PBE+D3(BJ) run on MoReSe₄ [Cm], freestanding sheet, layer count 2 finished: work function Φ = 4.17 eV
DFT-r2SCAN run on MnCoAl2, (110) film, about 8 Å thick (remark: doubtful) finished: work function Φ = 4.70 eV